DFT results

crystal & symmetry & system & functional & mean nearest-neighbour (NN) distance of antimony for a coordination number of 5 [angstrom] \\
\hline
orthorhombic LiLaCdSbAs & Pmmm & superlattice with 2/2 periodicity & r²SCAN & 2.886 \\